First-principles data

crystal & space group & case & method & result \\
\hline
La6AlTe2 & P-62m & (10-10) surface, 7.5 Å film & PBEsol & average DOS within approximately ±0.2 eV of the Fermi level 1.522 states/eV per atom \\
ScTi2Ga4 & I4/mmm & - & LDA & average DOS within approximately ±0.2 eV of the Fermi level 0.803 states/eV per atom \\
TaMnRuGa & #216 & neutral tantalum vacancy, simulation box of 32 atoms & GAM & average DOS within approximately ±0.4 eV of the Fermi level 0.736 states/eV per atom; spin polarization around the Fermi energy -25.76 %; total spin moment m$_s$ of the cell 20.95 Bohr magnetons; largest local spin magnetic moment μ$_{spin}$ 3.623 Bohr magnetons \\
YSc$_2$Pd$_3$ & #123 & (1 1 0)-oriented surface, 7.1 Å thick layer & r²SCAN & work function φ 3.47 eV \\
Mg$_3$WO$_6$ & #14 & (0 0 1)-oriented surface, 11.3 Å thick layer & HSE06 & surface energy 1.16 J/m2 \\
AgAsO$_3$ & #12 & (1 1 0)-oriented surface, 16.3 Å thick layer & LDA & ionization potential 6.57 eV \\
Ta3Se4 & P63/m & (0001) surface, 8.5 Å film & BLYP & work function φ 3.84 eV \\
beta-copper monoselenide & - & bromine substituting for selenium (4-fold site), 1/18 substitution & MS-PBEl & average DOS within approximately ±0.4 eV of the Fermi level 0.417 states/eV per atom \\